{"compound": "Sr₂Sn₂ZnCdSb₄", "space_group": "Cm, monoclinic", "method": "hybrid DFT (HSE06)", "remark": "doubtful: it includes the strain energy of another functional's geometry", "mixing energy relative to SrSnZnSb₂ and SrSnCdSb₂ in the Cmc21 structure [meV atom⁻¹]": 3.482}